DFT results

NbMn2 [P63/mmc], (0001) surface; r2SCAN; specific surface energy 2.60 J m⁻²
V₆InSn [Amm2, orthorhombic], (010) surface plane; r2SCAN; specific surface energy 1.93 J m⁻²
InSn₂Sb [R3m, rhombohedral], (11-26) surface plane; r²SCAN+rVV10; specific surface energy 0.69 J m⁻²
Ag₂BiIO₆ [R3, rhombohedral], (0001) surface plane; r²SCAN+rVV10; specific surface energy 0.43 J m⁻²